Simulation summary

We ran LAK on r²SCAN geometries on an O atom (bonded to 3 In and 1 Ga; 2.72 Å from the defect) at interstitial H (charge -1; as a hydroxyl; nearest metals Zn at 2.5 Å, Ga at 2.6 Å, Ga at 2.6 Å, Zn at 2.7 Å and In at 3.0 Å) in amorphous InGaZnO4 (remark: such values missed their lab check; a learned potential made the glass; it may ionize in a larger cell; metals trap two of the electrons, and in HSE06 such forms are almost never as stable as charge +1; includes a lasting rearrangement of the glass) and found that its ¹⁷O quadrupolar coupling constant C_Q is 1.45 MHz. When gaseous InMe2(OH2) (name: aquadimethylindium) is calculated with ωB97X-D3(BJ), the In(center)–C(ligand) distance is 2.197 Å, the internuclear separation R(In–O) is 2.628 Å, the θ(C–In–C) is 118 °, the smallest ∠(C–In–O) is 86 ° and the largest ∠C–In–O is 87 °. We ran r²SCAN on r²SCAN+rVV10 geometries on an N atom (in C9H24HfN3; bonded to 2 C and Hf, and to Ge of the surface; one of 2 alike) of the adsorbed product of the step Hf(NEtMe)4 → Hf(NEtMe)3* + NEtMe* on clean Ge(100)-p(2×2) surface with asymmetric dimers (adsorbed at an areal density of 0.78/nm²) (remark: the product may have lower forms) and found that its ground-state partial charge on N from Bader analysis is -1.28 e, its Bader charge on core-ionised N, counting the hole's positive charge is -1.21 e, its adsorbate Bader electron gain in the core-hole state (overstates charge transfer) is 0.36 and its range of initial-state N 1s core-level shifts among like atoms (max − min) is 0.06 eV. When the ligand transfer F* + AlCl3 → Cl* + AlFCl2, which hands Cl to a top Zn atom (originally bonded to 4 F and 1 O) on fluorinated wz-ZnO(10-10), 11.9 F nm⁻² (1.34 nm² surface cell) is calculated with HSE06-D3(BJ)//r²SCAN+rVV10 (remark: not checked against measurements; a ligand has nearly transferred in the adsorbed state; the surface is metastable, as it has a lower form), the adsorption energy before reaction (negative if bound) is -2.08 eV. We ran LAK on r²SCAN geometries on P63mc 4H-SiC with 1.56% substitution of Si by Al (7.6×10²⁰ cm⁻³) (r2SCAN cell dimensions of the dopant-free crystal, periodic neutral dopants, h site 4-fold coordinated by C, local point group 3m, spin-orbit effects excluded) (remark: not checked against measurements; another form is close in energy, and other methods may prefer it) and found that its rms hole–defect scattering matrix element of the dopant multiplied by supercell volume Ω, for q = 0.59 Å⁻¹ at 0.14 eV from the valence band maximum is 81 eV Å³. When N_{i} in cubic BAs (F-43m, #216) (N_defect = 1e20 cm^-3, charge state +1, free-carrier scattering omitted) is calculated with r²SCAN + T-matrix and Boltzmann transport (remark: this method missed its lab check on dopants that give free carriers; rough, as an atom is too loosely held to be harmonic), the relative reduction in κph (300 K) is 90 % and the defect-induced thermal resistivity at 300 K is 6.5 m K/kW. When the reaction Ge (adatom) + Si (top layer) → Ge (top layer) + Si (adatom) (an adatom's exchange into the top layer) on clean Si(001) 2×1 (2.36 nm² surface cell) is calculated with transition-state theory on r²SCAN+rVV10 (remark: not checked against measurements; a bare dimer is flat rather than buckled in some state; a structure isn't fully relaxed; its electronic state is in doubt; the path was followed in a higher electronic state), the log₁₀ of the first-order rate constant for barrier crossing at 400 °C, in s⁻¹ is 6.1, the log₁₀ of the first-order rate constant for barrier crossing at 600 °C, in s⁻¹ is 7.6, the log₁₀ of the first-order rate constant for barrier crossing at 800 °C, in s⁻¹ is 8.6 and the log₁₀ of the first-order rate constant for barrier crossing at 1000 °C, in s⁻¹ is 9.2. When the reaction O-H* + GaMe3 → O-GaMe2* + CH4 (first ligand exchange) on silanol-terminated SiO2(101) in the α-cristobalite structure, αOH = 4.9 OH/nm² (single silanols only) (1.63 nm² surface cell) is calculated with r²SCAN+rVV10, the ΔZPE‡ (transition state minus adsorbed state) is -0.12 eV, the change in the transition-state energy on including ZPE, versus separated reactants is -0.06 eV, the zero-point vibrational energy (ZPVE) correction to the adsorption energy of the reactant before it reacts is 0.06 eV and the zero-point vibrational contribution to the energy of reaction, from isolated reactants to isolated products is 0.01 eV. When the gas-phase reaction Mo(CO)5(PH3) → Mo(CO)4(PH3) + CO is calculated with PBE0-D3(BJ) (remark: this method missed its lab check), the bond dissociation enthalpy at 298 K is 173.0 kJ mol⁻¹ and the entropy change of the reaction at 298 K and 1 bar is 137 J/(mol K). We ran transition-state theory on optB88-vdW//r²SCAN+rVV10 on the reaction Hf(NMe2)4 → C8H23HfN4* + H* (by C-H scission; Hf(NMe2)4 = tetrakis(dimethylamido)hafnium) at a full inhibitor layer of butylamine (bound by BuNH2 → C4H10N* + ½ H2; 2.5 per nm²), less one molecule per cell, on clean ruthenium (0001) surface (1.57 nm² supercell, gas pressure 10 Pa) (remark: not checked against measurements; with estimated vibrations) and found that its Arrhenius activation energy Ea with the adsorbed state as initial state, T = 250 °C is 0.43 eV, its log10(k/s⁻¹) from the adsorbed state at 250 °C is 8.9, its base-10 logarithm of the reverse rate coefficient in s⁻¹ at 250 °C is 4.2 and its decadic logarithm of the reaction probability per incident molecule at 250 °C is 0.0. We ran DFT-HSE06 on W_{i} in α-GaN (total magnetic moment 1 μB for q = +5 and 0 μB for q = +4) (remark: an unsure charge correction; such barriers missed their lab check, and real ones can be far lower) and found that its nonradiative electron capture barrier in the Marcus approximation, charge state +5 before capture is 1.82 eV, its classical hole capture barrier at charge +4 from the configuration coordinate diagram is 0.04 eV and its Eb (Marcus), hole capture, q = +4 is 0.04 eV. We ran RPBE//rev-vdW-DF2 on the CH3CH(CH3)NCCH3 adsorbate on the Al/Ni-terminated NiAl(110) facet (remark: the same calculation in rev-vdW-DF2 missed its lab check) and found that its ΔE_form with CH4, NH3 and H2 gases as the energy reference is 5.56 eV. We ran DFT-PBEsol on Al2BaSi2 (Cmcm, #63) (r²SCAN meta-GGA geometry, axes labelled b, c, a from longest to shortest) and found that its ⟨vF⟩ is 5.62 ×10⁵ m/s. We ran DFT-r2SCAN on H trapped at a vacancy of N in Nb2N (P-31m) (the lowest of the inequivalent N sites, H next to 6 Nb) and found that its closest H-Nb contact is 2.17 Å and its off-centre distance of hydrogen from the closest ideal nitrogen site (vacated) is 0.00 Å. We ran harmonic transition-state theory on optB88-vdW//rev-vdW-DF2 on *CNH → *CN + *H on TaSi2(10-12) (Si-terminated) (remark: the same calculation in rev-vdW-DF2 missed its lab check on barriers; the surface itself rearranges; the barrier may be far too high, as the path may not begin at the reactant's lowest pose) and found that its log10(kf/s⁻¹) at 200 °C is 1.7, its log10(kf/s⁻¹) at 300 °C is 3.9, its log10(kf/s⁻¹) at 400 °C is 5.5 and its log10 of the reverse reaction rate per site in s⁻¹ at unit coverages and 300 °C is 4.0. We ran DFT-r2SCAN on a free-standing [111] nanowire (d = 0.75 nm) of Al (Fm-3m, #225) (19 atoms per unit cell) and found that its mean change in bond length after relaxation, relative to the as-cut structure is -1.0 % and its max. NW cross-sectional width (nucleus to nucleus) is 6.3 Å.